- (110) CrW$_{2}$N$_{3}$ surface (Cmcm): DFT-r2SCAN vacuum work function 4.93 eV
- (001) W$_{7}$As$_{2}$ surface (I4/mmm): DFT-r2SCAN vacuum work function 4.39 eV
- (110) FeAl surface (P4/mmm): DFT-r2SCAN vacuum work function 4.58 eV
- rock-salt ErSb (Fm-3m), (100) surface: r2SCAN+rVV10 vacuum work function 4.18 eV
- (110) Ta$_{2}$ReCo surface (Fm$\bar{3}$m): DFT-r2SCAN vacuum work function 4.66 eV
- (0001) Ac$_{3}$Ge$_{2}$C$_{12}$ surface (P$\bar{3}$m1): r2SCAN+rVV10 vacuum work function 3.62 eV
- (01$\bar{1}$3) MgAg$_{6}$Al$_{2}$ surface (P$\bar{3}$m1): DFT-r2SCAN vacuum work function 4.36 eV
- (100) AgZnTe$_{2}$ surface (I$\bar{4}$2d): DFT-r2SCAN vacuum work function 5.13 eV
- (211) Co$_{8}$Si surface (I4/mmm): DFT-r2SCAN vacuum work function 4.43 eV
- ScVRu2 (P4/mmm), (111) surface: DFT-r2SCAN vacuum work function 4.14 eV
- (01$\bar{1}$3) Ta$_{4}$Al$_{2}$C$_{3}$ surface (P$\bar{3}$m1): DFT-r2SCAN vacuum work function 3.85 eV
- (100) CuZr$_{4}$Se$_{4}$S$_{4}$ surface (F$\bar{4}$3m): DFT-r2SCAN vacuum work function 4.61 eV